{"compound": "triclinic C14H6Cl2CuN2O8", "space_group": "P-1", "method": "r2SCAN+rVV10", "bandgap pressure coefficient α_P [meV/GPa]": -62.4, "theoretical slope of E_g versus the natural logarithm of volume [eV]": 0.88, "theoretical rate of change of the minimum vertical gap with the natural logarithm of volume [eV]": 0.85, "bulk modulus [GPa]": 14.1}
{"compound": "orthorhombic NaRe2O2Cl6", "space_group": "Immm", "method": "r2SCAN+rVV10", "D(E_F) [per eV per atom]": 0.20}
{"compound": "orthorhombic Rh2As", "space_group": "Pnma", "method": "r²SCAN", "elastic constant C11 [GPa]": 230, "elastic constant C12 [GPa]": 163, "elastic constant C13 [GPa]": 187, "elastic constant C22 [GPa]": 284, "elastic constant C23 [GPa]": 173, "elastic constant C33 [GPa]": 311}
{"compound": "tetragonal Mg4Pd5Pt4", "space_group": "I4/m", "method": "r²SCAN", "avg. Bader charge (Mg) [e]": 1.62, "avg. Bader charge (Pd) [e]": -0.61, "avg. Bader charge (Pt) [e]": -0.85}
{"compound": "Ag2SbTeS4", "space_group": "C2/c", "method": "r²SCAN", "maximum ρλ over the transport axes [×10⁻¹⁶ Ω m²]": 42.9}
{"compound": "orthorhombic CePdGa3", "space_group": "Cmcm", "method": "r²SCAN", "Pd–Ga nearest-neighbor distance [Å]": 2.49, "Ce–Ga nearest-neighbor distance [Å]": 3.13}
{"compound": "monoclinic KMoBr6", "space_group": "C2/c", "method": "r2SCAN+U+rVV10", "μ_0M_s [T]": 0.047, "P(E_F) [%]": 99}
{"compound": "monoclinic CsCrV2O7", "space_group": "P2/c", "method": "r2SCAN+U", "Curie temperature T_C [K]": 13, "T_MFA [K]": 26, "paramagnetic Curie temperature θ_p [K]": 26, "magnon bandwidth [meV]": 7.2}
{"compound": "PdInTe4", "space_group": "C2/m", "method": "r2SCAN+rVV10", "average Bader volume per Pd atom [Å³]": 18.7, "average Bader volume per In atom [Å³]": 20.1, "average Bader volume per Te atom [Å³]": 31.3}
{"compound": "tetragonal Ca2IrPt3Sn4", "space_group": "P-4m2", "method": "r²SCAN", "unscreened free-carrier plasma energy ħω_p [eV]": 4.31, "minimum unscreened plasma energy over polarizations [eV]": 3.09, "energy of the lowest plasmon mode [eV]": 13.28, "plasmonic quality factor −ε_1/ε_2 at 633 nm": 0.49, "solar absorptivity of the opaque material [%]": 40, "T_vis of a 10 nm film [%]": 34}
{"compound": "tetragonal Tl3Ge2Cl7", "space_group": "I4/mmm", "method": "HSE06", "theoretical E_g^dir [eV]": 1.70, "theoretical band gap including spin-orbit coupling [eV]": 1.62, "theoretical E_g^dir (with SOC) [eV]": 1.62}
{"compound": "YCoFeO5", "space_group": "P21/c", "method": "r2SCAN+U", "compression modulus [GPa]": 186}
{"compound": "tetragonal Zr2OsSi2", "space_group": "P4/mbm", "method": "r²SCAN", "D(E_F) [per eV per atom]": 0.30}
{"compound": "BaCu2Zn9", "space_group": "I41/amd", "method": "r²SCAN", "hyperbolic window width [eV]": 0.00, "interband ε_2 averaged over 800–2500 nm": 51}
{"compound": "Sn2TeS", "space_group": "R-3m", "method": "r2SCAN+rVV10", "solar absorptivity of the opaque material [%]": 38, "T_vis of a 10 nm film [%]": 10, "hyperbolic window width [eV]": 0.00, "interband ε_2 averaged over 800–2500 nm": 23}
{"compound": "tetragonal Ba4ZnTiTa2O12", "space_group": "P4/mmm", "method": "r2SCAN with spin–orbit coupling", "energy separation of the spin-split valence bands [meV]": 0.00, "VB spin-splitting coefficient α [eV Å]": 0.00, "spin-orbit-induced spin splitting in the conduction band [meV]": 0.00, "conduction-band spin-splitting coefficient α [eV Å]": 0.00}